Simulation summary

compound	space group	case	theory	remark	result
CuTaPS5	P-1, no. 2	-	HSE06 hybrid DFT	-	calculated direct gap E_g^dir 1.06 eV; bandgap calculated with spin–orbit coupling (SOC) 1.05 eV; calculated smallest same-k valence-to-conduction gap with SOC 1.05 eV
ordered Sr0.5Ca0.5Zn	Amm2, no. 38	-	r2SCAN meta-GGA	-	Zn 3d electron count per atom (filled states) 10; band center ε_3d − E_F of occupied Zn states -7.35 eV
rhodium neptunium oxide RhNpO4	I41md, no. 109	-	r2SCAN+U	-	average volume per atom 12.8 A^3/atom
Cs2NaAsCl6	Fm-3m, no. 225	-	r2SCAN with spin–orbit coupling	-	energy separation of the spin-split valence bands 0.00 meV; valence-band spin-splitting constant 0.00 eV Å; spin splitting of the conduction band 0.00 meV; CB spin-splitting coefficient α 0.00 eV Å
rubidium platinum antimonide Rb2PtSb2	Cmcm, no. 63	-	r2SCAN+rVV10	-	Sb 5p electron count per atom (filled states) 3.8; occupied Sb 5p band centre relative to the VBM -2.09 eV
Y3Rh5Ga2 intermetallic	P4/mbm, no. 127	-	r2SCAN meta-GGA	metallic, and in good metals electrons carry most of the heat	bulk/shear modulus ratio 2.38; v_l 4.95 km s⁻¹; transverse speed of sound 2.57 km s⁻¹; average speed of sound 2.87 km s⁻¹; Debye temperature 327 K; κ_L,min 0.82 W/(m K)
calcium nickel phosphide Ca2Ni12P7	P-6, no. 174	-	r2SCAN meta-GGA	-	bare Drude plasma energy 2.50 eV; minimum unscreened plasma energy over polarizations 1.83 eV; localized surface plasmon resonance quality factor −ε_1/ε_2 at 633 nm 0.16; α_s (opaque sample) 44 %; daylight transmission at 10 nm thickness 33 %; average interband dielectric loss factor ε″ over the 800–2500 nm band 38
zirconium cobalt antimonide Zr5CoSb3	P63/mcm, no. 193	-	r2SCAN meta-GGA	-	electronic DOS at the Fermi energy 0.53 per eV per atom
C6H14Cl3N2NaO8	P-1, no. 2	-	r2SCAN+rVV10	-	bulk/shear modulus ratio 3.05; v_l 4.09 km s⁻¹; transverse speed of sound 1.96 km s⁻¹; average speed of sound 2.20 km s⁻¹; Debye temperature 300 K; κ_L,min 0.93 W/(m K)
Mg2RhIr intermetallic	Cm, no. 8	193Ir nuclear gamma resonance (NGR) spectrum	r2SCAN meta-GGA	-	iridium isomer shift referenced to metallic iridium 0.53 mm/s
yttrium rhodium oxide YRhO3	Pnma, no. 62	-	HSE06 hybrid DFT	-	calculated bandgap energy 2.63 eV
CaCrSi2O6	C2/c, no. 15	-	r2SCAN+U shifted to the HSE06 gap	-	direct absorption onset at α = 1 μm⁻¹ 3.12 eV; calculated energy difference ΔE (absorption onset minus band gap) 0.03 eV; direct absorption onset at α = 10 μm⁻¹ 7.13 eV; linear absorption coefficient (direct transitions, 589 nm) 0.00 per μm; theoretical maximum power conversion efficiency of a 0.5 μm thick solar cell from direct absorption 2.0 %
Mg8Pt2Si	Immm	-	r2SCAN meta-GGA	-	average volume per atom 18.4 A^3/atom
La2Pt3InAl4 intermetallic	P-4m2, no. 115	-	r2SCAN meta-GGA	-	formation enthalpy -1.03 eV per atom
strontium ytterbium manganese oxide Sr3YbMn2O8	Amm2, no. 38	-	r2SCAN+U	-	Yb atomic magnetic moment μ(Yb) -0.66 μ_B
Sr6Ca3Ir intermetallic	Cmcm, no. 63	-	r2SCAN meta-GGA	-	Sr 4d PDOS at E_F (states/eV/Sr atom) 0.75; Ca 3d PDOS at E_F (states/eV/Ca atom) 0.59; Ir 5d PDOS at E_F (states/eV/Ir atom) 0.11
thallium calcium manganese chloride TlCa2MnCl8	P2/m, no. 10	-	r2SCAN+U+rVV10	-	effective mass of electrons 2.80 m0
Zr3Ni2IrZn3 intermetallic	P-62m, no. 189	-	r2SCAN meta-GGA	-	CIE 1976 lightness 78; redness (a*) -6; b* value -2; chroma (C*_ab) 6
LaNiPdSnSb	P4/nmm, no. 129	-	r2SCAN meta-GGA	-	interband contribution to ε_2 at 0.5 eV 39; interband contribution to ε_2 at 0.75 eV 31; interband contribution to ε_2 at 1 eV 22; interband contribution to ε_2 at 1.25 eV 15; interband contribution to ε_2 at 1.5 eV 14; interband contribution to ε_2 at 2 eV 12
RhTe5	Cmmm	-	r2SCAN+rVV10	-	average volume per atom 29.0 A^3/atom
VNiCuZn intermetallic	P4mm, no. 99	-	r2SCAN meta-GGA	-	width of the hyperbolic frequency range 0.00 eV; average interband dielectric loss factor ε″ over the 800–2500 nm band 44
Fe5PdPt6 intermetallic	Cmmm, no. 65	-	r2SCAN meta-GGA	-	bulk resistivity times mean free path along the axis where the product is largest 16.5 ×10⁻¹⁶ Ω m²; current spin polarization 75 %
NiCu5Zn2 intermetallic	P4/mmm, no. 123	-	r2SCAN meta-GGA	-	formation enthalpy -0.08 eV per atom
titanium molybdenum nitride Ti7MoN8	Fm-3m, no. 225	-	r2SCAN meta-GGA	-	interband contribution to ε_2 at 0.5 eV 180; interband contribution to ε_2 at 0.75 eV 68; interband contribution to ε_2 at 1 eV 26; interband contribution to ε_2 at 1.25 eV 17; interband contribution to ε_2 at 1.5 eV 10; interband contribution to ε_2 at 2 eV 4.4